Task: estimate the r2SCAN meta-GGA result for the (210) cubic Cu₃As surface in Pm-3m, cubic.
Answer: work function 5.04 eV

Q: What does r2SCAN meta-GGA give for the (111) orthorhombic TcFe₈ surface in Fmmm, orthorhombic?
A: The work function is 4.12 eV.

Q: What does r2SCAN meta-GGA give for the (101) tetragonal LaNiAsH surface in P4/nmm, tetragonal (spin-paired calculation)?
A: The work function is 4.00 eV.

Q: What does r2SCAN meta-GGA give for the (100) monoclinic Y₈C₃O₂ surface in C2/m, monoclinic?
A: The work function is 3.73 eV.

Task: estimate the r2SCAN meta-GGA result for the (11-20) trigonal Fe₂Co₃Ge surface in P-3m1, trigonal.
Answer: work function 4.80 eV

Task: estimate the vdW-DF3-opt2 result for the (0001) rhombohedral InSb₂Te₄ surface in R-3m, rhombohedral.
Answer: work function 4.89 eV

Q: What does r2SCAN meta-GGA give for the (40-1) surface of Ti3Nb2C4 in C2/m?
A: The work function is 3.80 eV.

Q: What does r2SCAN meta-GGA give for the (21-31) surface of Hf7N in R-3?
A: The work function is 4.42 eV.

Q: What does r2SCAN meta-GGA give for the (010) surface of Hf2Ni3Al5 in Cmc21 (no spin)?
A: The work function is 4.21 eV.

Task: estimate the r2SCAN meta-GGA result for the (130) orthorhombic Ti₃GeN surface in Cmcm, orthorhombic.
Answer: work function 4.03 eV

Task: estimate the r2SCAN meta-GGA result for the (001) orthorhombic CaPtZn surface in Cmcm, orthorhombic.
Answer: work function 3.59 eV

Q: What does r2SCAN meta-GGA give for the (011) orthorhombic Ca₆MgAg₂ surface in Immm, orthorhombic?
A: The work function is 2.92 eV.

Q: What does r2SCAN meta-GGA give for the (201) monoclinic V₂Mo₂C₃ surface in C2/m, monoclinic?
A: The work function is 4.01 eV.

Q: What does r2SCAN meta-GGA give for the (010) monoclinic Ca₃Zn₂Ga surface in C2/c, monoclinic?
A: The work function is 2.60 eV.

Task: estimate the RPBE result for the (103) tetragonal FeCo₃Al₂ surface in P4/mmm, tetragonal.
Answer: work function 4.65 eV

Q: What does r2SCAN meta-GGA give for the (015) orthorhombic BaPd₄B surface in Pnma, orthorhombic?
A: The work function is 3.32 eV.

Task: estimate the r2SCAN meta-GGA result for the (10-10) hexagonal Hf₂GaC surface in P6₃/mmc, hexagonal.
Answer: work function 3.74 eV

Task: estimate the DFT-LDA result for the (10-11) hexagonal Sc₂GaTe surface in P6₃/mmc, hexagonal.
Answer: work function 3.87 eV

Task: estimate the r2SCAN meta-GGA result for the (01-15) surface of Zr3TaN4 in R-3m.
Answer: work function 2.81 eV

Task: estimate the r2SCAN+rVV10 result for the (100) half-Heusler YbNiBi surface.
Answer: work function 3.84 eV

Task: estimate the r2SCAN+rVV10 result for the (110) tetragonal LiScSb surface in P4/nmm, tetragonal.
Answer: work function 2.71 eV

Q: What does r2SCAN meta-GGA give for the (113) tetragonal CaAg₆Ga₂ surface in P4/mmm, tetragonal?
A: The work function is 4.06 eV.

Q: What does r2SCAN+rVV10 give for the (10-1) monoclinic RuAuSb₆ surface in C2/m, monoclinic?
A: The work function is 4.90 eV.

Task: estimate the r2SCAN meta-GGA result for the (110) tetragonal V₄W₃ surface in I4/mmm, tetragonal.
Answer: work function 4.90 eV